Simulation summary

compound; case; theory; remark; ⁹¹Zr dipolar hyperfine term T (A∥ = a_iso + 2T) [MHz]
m-ZrO2; Mg_Zr–Si_Zr pair, charge -1, spin 1/2, about C1 symmetry, nucleus: Zr with 7 O at 2.09 to 2.19 Å, 2.09 Å from the atom with the most spin; r2SCAN on HSE06 geometries; "this charge is never the stable one; the isotropic part lacks core polarization; in a test radical the isotropic part was over 25% off the all-electron value"; 0.47